DFT results

Within r2SCAN with spin–orbit coupling, Pt5MnGe (P4/mmm, no. 123) is found to have a magnetocrystalline anisotropy constant of -2.05 MJ/m³ and a magnetocrystalline anisotropy energy of -1.4 meV per magnetic atom.

Within r2SCAN+rVV10, KMnThSe4 (P21/m) is found to have a 3p-projected electron count per K site in the occupied bands of 6.0, a normalized first moment of the occupied K 3p projected density of states about the VBM of -13.54 eV, a 3d-projected electron count per Mn site in the occupied bands of 5.4, a normalized first moment of the occupied Mn 3d projected density of states about the VBM of -2.84 eV, a 6d-projected electron count per Th site in the occupied bands of 2.3 and a 5f-projected electron count per Th site in the occupied bands of 0.6.

Within DFT (r2SCAN), the 193Ir Mössbauer spectrum of Ir4LaGe2 (P4_2/mnm, no. 136) is found to have a Mössbauer quadrupole splitting of iridium of -1.54 mm/s, a Vzz(Ir) of -9.95 ×10²¹ V/m² and an electric field gradient asymmetry η at the iridium nucleus of 0.09.

Within DFT (r2SCAN), Ir12Fe3Mo (P4/mmm, no. 123) is found to have a Vzz(Mo) of -0.23 ×10²¹ V/m², an electric field gradient asymmetry η at the molybdenum nucleus of 0.75, a Mo quadrupolar coupling constant CQ (absolute value) of 0.124 MHz and a highest NQR transition frequency for Mo of 0.034 MHz.

The 197Au Mössbauer spectrum of AuCu4Y5 (P4/mmm, no. 123) was studied in DFT (r2SCAN), where its Mössbauer quadrupole splitting of gold equals -0.82 mm/s, its Vzz(Au) equals -7.76 ×10²¹ V/m² and its electric field gradient asymmetry η at the gold nucleus equals 0.00.

FrPoF6 (R-3m, no. 166) was studied in DFT (r2SCAN), where its mean atomic volume equals 21 Å^3/atom.

A cobalt substitutional on aluminum (Co_Al) in AlCd2AgO4 (I-42m, no. 121) was studied in r2SCAN with HSE06 band edges, where its (+1/0) charge transition level below the CBM equals 0.15 eV.

Rh2Ni (Immm, no. 71) was studied in r2SCAN with spin–orbit coupling, where its orbital contribution to the Rh magnetic moment with spins oriented along the c axis equals 0.015 Bohr magnetons and its Rh orbital moment for magnetization along the b axis equals 0.026 Bohr magnetons.